Compound  Space group  System  Functional  Remark  Result
Ni2AuPb  Fm-3m  on the lattice of Ni2AuSn  SCAN  -  density of states within about 0.2 eV of the Fermi level 0.505 states/eV per atom; mean Fermi velocity 6.928 10⁵ m/s; largest spin moment on one atom 0.000 μB
trigonal Ta6CN2  P312  +0.8% biaxial strain parallel to (10-10)  BLYP  -  density of states within about 0.2 eV of the Fermi level 0.321 states/eV per atom; energy relative to the unstrained cell 2.723 meV/atom; mean in-plane stress, positive in tension 3.634 GPa
cubic TiPd2Hg  Fm-3m  in the TiPd2Zn lattice  PBEsol  -  density of states within about 0.2 eV of the Fermi level 0.767 states/eV per atom; mean Fermi velocity 3.703 10⁵ m/s
cubic TaMnRuAl  F-43m  -0.5% biaxial strain parallel to (001)  r2SCAN  -  density of states within about 0.2 eV of the Fermi level 0.726 states/eV per atom; mean Fermi velocity 2.275 10⁵ m/s; spin polarisation near the Fermi level -96.15 %; largest spin moment on one atom 1.120 μB
cubic tungsten phosphide  Fm-3m  P = 10 GPa  AM05  -  density of states within about 0.2 eV of the Fermi level 0.998 states/eV per atom; enthalpy relative to the WC type structure 890.3 meV/atom
orthorhombic HfZrNb3CN4  Imm2  -2% biaxial strain parallel to (001)  LDA  -  density of states within about 0.2 eV of the Fermi level 0.387 states/eV per atom
orthorhombic Ti3MoN2  Imm2  -3% biaxial strain parallel to (100)  PBEsol  doubtful: the average over energy may be far from the value at the Fermi level itself, and can even change the other way  density of states within about 0.2 eV of the Fermi level 0.648 states/eV per atom
tetragonal Pb2TiRuO6  P4/mmm  -  PBEsol  -  density of states within about 0.2 eV of the Fermi level 0.366 states/eV per atom; shear modulus (Hill average) 79.87 GPa; Young's modulus (Hill average) 211.2 GPa; elastic constant C11 304.4 GPa; elastic constant C12 175.0 GPa; elastic constant C13 125.6 GPa
Mn3FeSi4  R3  +4.5% shear strain between [1-100] and [0001]  PBEsol  -  density of states within about 0.2 eV of the Fermi level 0.778 states/eV per atom; spin polarisation near the Fermi level -35.77 %; largest spin moment on one atom 0.899 μB; energy relative to the unstrained cell 9.832 meV/atom; shear stress 6.312 GPa
orthorhombic AuCuIn  Cmcm  -  LDA  -  density of states within about 0.2 eV of the Fermi level 0.279 states/eV per atom
orthorhombic ZrTaSiGe  Pmmm  P = 12 GPa  PBEsol  -  density of states within about 0.2 eV of the Fermi level 0.428 states/eV per atom
tetragonal AuCuAl4  I422  +2% [001] uniaxial strain  r2SCAN  -  density of states within about 0.2 eV of the Fermi level 0.334 states/eV per atom
orthorhombic CrMoC2  Pmm2  -  PBEsol  -  density of states within about 0.2 eV of the Fermi level 0.284 states/eV per atom; mean Fermi velocity 4.030 10⁵ m/s
orthorhombic Mo6BC3  Amm2  -  PBEsol  -  density of states within about 0.2 eV of the Fermi level 0.556 states/eV per atom
monoclinic HfNb2TiC4  C2/m  -0.5% biaxial strain parallel to (100)  r2SCAN  -  density of states within about 0.2 eV of the Fermi level 0.309 states/eV per atom; energy relative to the unstrained cell 1.091 meV/atom; mean in-plane stress, positive in tension -3.035 GPa
δ-tungsten mononitride  -  -  WC  -  density of states within about 0.2 eV of the Fermi level 0.494 states/eV per atom; mean Fermi velocity 7.257 10⁵ m/s
rhombohedral TaCr4C5  R-3m  FM  PBEsol  doubtful  density of states within about 0.2 eV of the Fermi level 0.681 states/eV per atom; spin polarisation near the Fermi level 36.06 %
monoclinic Nb3ZrCN3  Pm  +1.2% biaxial strain parallel to (001)  PBE  -  density of states within about 0.2 eV of the Fermi level 0.404 states/eV per atom
cubic PtZr  Pm-3m  -  revPBE  -  density of states within about 0.2 eV of the Fermi level 1.058 states/eV per atom; mean Fermi velocity 5.332 10⁵ m/s
hexagonal FeZnO2  P-6m2  in the MnZnO2 lattice  vdW-DF-cx  -  density of states within about 0.2 eV of the Fermi level 0.783 states/eV per atom; mean Fermi velocity 1.678 10⁵ m/s; spin polarisation near the Fermi level -96.37 %; largest spin moment on one atom 3.660 μB
TiSnS4  P2/m  on the lattice of HfSnS4  vdW-DF  -  density of states within about 0.2 eV of the Fermi level 0.210 states/eV per atom
beta-nickel monoaluminide  -  +2% uniaxial deformation along [110], cell otherwise fixed  PBE  -  density of states within about 0.2 eV of the Fermi level 0.434 states/eV per atom; mean Fermi velocity 6.826 10⁵ m/s; energy relative to the unstrained cell 4.185 meV/atom; uniaxial stress, positive in tension 5.598 GPa
trigonal TaSi2CGe2  P3m1  P = 3 GPa  PBEsol  doubtful: the cells may differ in a second way, such as a distortion that only some of them made, so their differences needn't come from the stated change  density of states within about 0.2 eV of the Fermi level 0.329 states/eV per atom
orthorhombic TaSiCSn  Pmm2  -  LAK  -  density of states within about 0.2 eV of the Fermi level 0.525 states/eV per atom